Simulation summary

* C15 ScIr2 (Fd-3m), neutral Ir-on-Sc antisite, 24-atom cell, Ir-rich: SevenNet-0 (machine-learned potential) ΔEf 1.01 eV
* Ni2CuAl2 (P3m1, No. 156), (11-20) slab, thickness t = 7.9 Å: PBEsol E_vac − EF 4.70 eV
* ordered Cd0.8Zn0.2Se0.4S0.6 (P1, No. 1): B1WC computed energy band gap 1.80 eV
* PtNiAgAl3 (P3m1, No. 156): PET-OMat-S (machine-learned potential) lowest ω_opt(Γ) (< 0 if imaginary) 57.16 1/cm
* HgGa2S2Se2 (P1, No. 1), neutral Hg vacancy, supercell size: 35 atoms: HSE06 computed maximum gap around the Fermi energy 2.112 eV, computed HOMO-LUMO energy gap ΔEHL 2.112 eV
* K2TlCl3 (Immm, No. 71): PBEsol bulk modulus B0 20 GPa
* Y2Pt6P (R-3m, No. 166), (0001) slab, thickness t = 22.7 Å: N12 E_vac − EF 4.45 eV
* LaZnPO (P4/nmm), (100) surface, 12.0 Å film: N12-SX computed Eg^dir 1.950 eV; vs measured: bulk LaZnPO (P4/nmm): band gap = 1.5 eV (approximate)